Simulation summary

At the r2SCAN meta-GGA level, GaZn2CaSi (space group I-4m2) shows an average DOS within approximately ±0.2 eV of the Fermi level of 0.204 states/eV per atom.
According to DFT (PBEsol), the (100) surface of VSn2 (space group I4/mcm) (10.0 Å film) has an average DOS within approximately ±0.2 eV of the Fermi level of 1.178 states/eV per atom.
At the WC level, Cd substituting for Tl (CdTl) in TlLuS2 (space group R-3m) (1 in 7) (remark: doubtful) shows a total spin moment ms of the cell of 0.404 Bohr magnetons and a maximum spin magnetic moment on a single atom of 0.170 Bohr magnetons.
At the DFT (PBEsol) level, a (001)-oriented film of Ag8Y3 (about 11 Å thick ({210} on the underlying cubic axes), with Li for the outermost Ag) shows a mean nearest-neighbor separation of 2.895 Å, a distance between the outermost atomic planes of 9.977 Å and a substituent–host nearest-neighbor distance in the film of 2.919 Å.